Simulation summary

At the r2SCAN+rVV10 shifted to the HSE06 gap level, triclinic Cl2Re3S4Tl (P-1) shows a refractive index at long wavelengths of 2.84, an electronic permittivity of 8.07, a refractive index at 589 nm of 3.12, a birefringence at long wavelengths of 0.138, a birefringence at 589 nm of 0.206 and an onset of direct absorption at 1 per μm of 2.75 eV. According to r2SCAN+rVV10, the 121Sb Mössbauer effect in monoclinic barium indium antimonide Ba3In2Sb4 (C2/m) has a mean isomer shift against InSb of 0.17 mm/s. At the r2SCAN+rVV10 level, cubic francium lithium actinium bromide Fr2LiAcBr6 (Fm-3m) shows a mean Bader charge (Fr) of 0.87 e, a mean Bader charge (Li) of 0.91 e, a mean Bader charge (Ac) of 2.13 e and a mean Bader charge (Br) of -0.80 e. According to DFT (r2SCAN), hexagonal intermetallic YMg2Ga6 (P6/mmm) has a nearest neighbours (Ga–Ga) of 2.48 Å, a nearest neighbours (Mg–Ga) of 3.04 Å and a nearest neighbours (Y–Ga) of 3.08 Å.